First-principles data

Formula	Space group	Case	Theory	Remark	Result
gallium-doped wurtzite Al0.75Sc0.25N (8.33% of cation sites)	-	(0001) thin film, +3% epitaxial strain, one Al32Sc12Ga4N48 SQS supercell, lowest unconstrained path found for ferroelectric switching of 48 f.u.	r2SCAN	not checked against measurements	ferroelectric switching barrier 56.1 meV per formula unit
SrAu5	P6/mmm	r2SCAN structure	r²SCAN + spin-orbit coupling	-	ballistic conductance per unit area across the (0001) plane 0.645 ×10¹⁵ S/m²; ballistic conductance per unit area across the (10-10) plane 0.410 ×10¹⁵ S/m²; ballistic conductance per unit area across the (11-20) plane 0.425 ×10¹⁵ S/m²; ballistic conductance per unit area across the (10-11) plane 0.587 ×10¹⁵ S/m²
gas-phase reaction Ni(Me-amd)2 + H2O → Ni(OH)(Me-amd) + HMe-amd	-	Me-amd: N,N'-dimethylacetamidinato	transition-state theory on PBE0-D3(BJ)	not checked against measurements; the saddle lies below the separated products; the products need a change of spin; the barrier from the reactants' complex may be much higher	common logarithm of the pseudo-unimolecular rate constant in s⁻¹ at 200 °C with the co-reactant at 100 Pa 0.4; common logarithm of the pseudo-unimolecular rate constant in s⁻¹ at 300 °C with the co-reactant at 100 Pa 0.9; common logarithm of the pseudo-unimolecular rate constant in s⁻¹ at 400 °C with the co-reactant at 100 Pa 1.2
tantalum	Im-3m, cubic	unsupported (110) film with a thickness of 2.34 nm, made, 10-monolayer film, J ∥ [1-1-1], 300 K	RPBE on rescaled r²SCAN geometries	not checked against measurements	ballistic conductance per unit width 41.9 G₀/nm; ballistic Landauer conductance per cross-sectional area G/A 1.37 ×10¹⁵ S/m²; ballistic conductance per area normalized to the bulk value 0.813; electrical conductivity normalized to the bulk value for the same constant relaxation time 0.655
dried a-SiO2 surface (strained, exposed Si, 1.4 free OH nm⁻²)	-	band of the antisymmetric Hf-Cl stretch of Cl bonded to Hf (2 modes per cell) at the reacting site after the step O-H* + HfCl4 → O-HfCl3* + HCl, 1.5 nm² per periodic cell	r²SCAN+rVV10	such values missed their lab check in r2SCAN+rVV10; one small patch, and a learned potential made the glass; the product may have lower forms	lower end of the band's harmonic frequency range 391 cm⁻¹; harmonic wavenumber of the highest mode in the band 399 cm⁻¹; harmonic frequency (E ⊥ surface) 399 cm⁻¹; harmonic wavenumber ν̃ probed by an in-plane electric field 392 cm⁻¹
an isolated pair of neutral Rb and I atoms	-	lowest electronic state found, head-on collision, by centre-of-mass energy	scalar-relativistic MP2	not checked against measurements	r_min at 1000 eV 0.699 Å; r_min at 3000 eV 0.4902 Å
gas-phase reaction GaMe2(StBu) → GaMe2(SH) + Me2C=CH2	-	-	CCSD(T)//PBE0-D3(BJ)	not checked against measurements	enthalpy of activation at 298 K (one step) 247.4 kJ mol⁻¹
amorphous In-Ga-Zn oxide (In:Ga:Zn = 4:2:3)	-	Ga atom (bonded to 4 O; 3.31 Å from the defect) at interstitial H (charge -1; as a hydroxyl; nearest metals In at 2.6 Å, In at 2.7 Å, In at 2.8 Å, In at 2.8 Å and Zn at 3.1 Å)	LAK on r²SCAN geometries	such values missed their lab check; a learned potential made the glass; it may ionize in a larger cell; metals trap two of the electrons, and in HSE06 such forms are almost never as stable as charge +1; includes a lasting rearrangement of the glass	⁷¹Ga quadrupolar coupling constant C_Q -24.1 MHz